At the ωB97X-D3(BJ) level, gaseous SiH2ClI (name: chloroiodosilane) shows a hydrogen–silicon–iodine angle of 109 degrees.
At the ωB97X-D3(BJ) level, gaseous SiHFI2⁺ (doublet, cation of: fluorodiiodosilane) shows a hydrogen–silicon–iodine angle of 116 degrees and a ∠I–Si–I of 83 degrees.